Crystal; System; Theory; W-O bond length of the newly formed bond in the product [Å]
α-cristobalite SiO2(101) with 4.9 single silanols per nm²; reaction O-H* + WCl5 → O-WCl4* + HCl (first ligand exchange), 1.63 nm² cell; r2SCAN+rVV10; 1.80